{"compound": "Al2SSe2", "space_group": "No. 9", "system": "uniaxial [001] strain of +1%, laterally clamped", "method": "r2SCAN", "directional harmonic mean hole mass ⟨1/mh*⟩⁻¹ [m₀]": 1.713, "strain energy [meV atom⁻¹]": 0.608, "uniaxial stress (+ tensile, − compressive) [GPa]": 0.850}
{"compound": "Cu2TiSe2Te", "space_group": "No. 44", "system": "(001) biaxial strain, ε = +1.5%", "method": "mBJ", "directional harmonic mean hole mass ⟨1/mh*⟩⁻¹ [m₀]": 0.782}
{"compound": "2H-ScCuO2", "space_group": "No. 194", "method": "HLE17", "remark": "doubtful", "directional harmonic mean hole mass ⟨1/mh*⟩⁻¹ [m₀]": 6.416}
{"compound": "In5AlP5Sb", "space_group": "No. 25", "method": "PBEsol", "remark": "doubtful: the gap is so narrow that the bands may be inverted", "directional harmonic mean hole mass ⟨1/mh*⟩⁻¹ [m₀]": 0.106}
{"compound": "C6Cl4Se6Ru2", "space_group": "C2/m", "system": "at 2 GPa", "method": "LDA", "directional harmonic mean hole mass ⟨1/mh*⟩⁻¹ [m₀]": 1.246}
{"compound": "CuMn2InS4 (copper manganese indium sulfide)", "space_group": "No. 121", "system": "lattice fixed to that of CuMn2InSe4", "method": "PBEsol", "remark": "doubtful", "directional harmonic mean hole mass ⟨1/mh*⟩⁻¹ [m₀]": 2.863}
{"compound": "Pb3CdSe4 (lead cadmium selenide)", "space_group": "No. 38", "method": "LDA", "directional harmonic mean hole mass ⟨1/mh*⟩⁻¹ [m₀]": 0.188}
{"compound": "anti-La2O3-type Mg3N2", "system": "(11-20) biaxial strain, ε = +3%", "method": "r2SCAN", "directional harmonic mean hole mass ⟨1/mh*⟩⁻¹ [m₀]": 0.453, "strain energy [meV atom⁻¹]": 13.11, "mean in-plane stress (negative in compression) [GPa]": 5.922}
{"compound": "BPH5Br", "space_group": "No. 36", "method": "PBEsol+D3", "remark": "doubtful", "directional harmonic mean hole mass ⟨1/mh*⟩⁻¹ [m₀]": 3.040}
{"compound": "MnTiF6 (manganese titanium fluoride)", "space_group": "No. 225", "system": "(111) biaxial strain, ε = -1.5%", "method": "PBEsol", "remark": "doubtful", "directional harmonic mean hole mass ⟨1/mh*⟩⁻¹ [m₀]": 1.371}
{"compound": "SiSn", "space_group": "No. 156", "method": "PBEsol", "remark": "doubtful: the gap is so narrow that the bands may be inverted", "directional harmonic mean hole mass ⟨1/mh*⟩⁻¹ [m₀]": 0.092}
{"compound": "PtHgF6 (platinum mercury fluoride)", "space_group": "No. 148", "method": "r2SCAN", "remark": "doubtful", "directional harmonic mean hole mass ⟨1/mh*⟩⁻¹ [m₀]": 3.061}
{"compound": "SrBa2Te3 (strontium barium telluride)", "space_group": "No. 164", "system": "lattice fixed to that of SrPb2Te3", "method": "optB88-vdW", "directional harmonic mean hole mass ⟨1/mh*⟩⁻¹ [m₀]": 0.322}
{"compound": "C20H10N2", "space_group": "No. 2", "system": "P = 3 GPa", "method": "r2SCAN+D4", "directional harmonic mean hole mass ⟨1/mh*⟩⁻¹ [m₀]": 2.262}
{"compound": "K2CaCd2Te4 (potassium calcium cadmium telluride)", "space_group": "No. 12", "method": "r2SCAN", "directional harmonic mean hole mass ⟨1/mh*⟩⁻¹ [m₀]": 0.593}
{"compound": "KTaO3 (potassium tantalum oxide)", "space_group": "No. 221", "system": "under biaxial strain of +2% in the (110) plane, other dimensions fixed", "method": "GLLB-SC", "remark": "doubtful", "directional harmonic mean hole mass ⟨1/mh*⟩⁻¹ [m₀]": 1.693}